First-principles data

formula; system; theory; remark; d_min(Cu–Cu) [Å]; longest Cu–Cu bond length [Å]; surface–adsorbate Cu–O bond length [Å]
adsorbate-free Cu(111); "surface Cu atom (bonded to 9 Cu, and to O of the adsorbate; level with the adsorbate-free surface's top heavy atom; one of 6 alike) beside reacted HO2 (split into OH (on Cu) and O (on Cu)), coverage 1.14 per nm²"; r2SCAN+rVV10; other products may be lower; 2.45; 2.70; 1.99